Calculated properties

Y4Pd3Au [Pmm2] by DFT (r2SCAN) (remark: metallic, and in good metals electrons carry most of the heat) => Pugh's ratio B/G 3.21, compressional wave velocity 3.98 km s⁻¹, shear sound velocity 1.87 km s⁻¹, vm 2.10 km s⁻¹, Debye temperature (ΘD) 221 K, κL,min 0.54 W m-1 K-1
Ni2AlP [P21/c] by DFT (r2SCAN) (remark: metallic, and in good metals electrons carry most of the heat) => Pugh's ratio B/G 2.12, compressional wave velocity 6.66 km s⁻¹, shear sound velocity 3.58 km s⁻¹, vm 4.00 km s⁻¹, Debye temperature (ΘD) 518 K, κL,min 1.5 W m-1 K-1